YScIn2N4 in R3m, under biaxial strain of +1% in the (0001) plane
functional: r2SCAN
mean atomic volume: 13.0 A^3/atom